Calculated properties

formula	system	theory	remark	minimum bond distance r_min(N–C) [angstrom]	maximum bond distance r_max(N–C) [angstrom]	interatomic distance between bonded N and Ta atoms [angstrom]	vertical offset Δz from the highest non-H atom of the pre-adsorption surface [angstrom]
bare TiN(100)	N atom (in C12H29N3Ta; bonded to 2 C and Ta) of the adsorbed product of the step Ta(NtBu)(NEt2)3 → Ta(NtBu)(NEt2)2* + NEt2*, coverage 0.86 per nm²	r²SCAN+rVV10	the product may have lower forms	1.46	1.47	2.00	3.4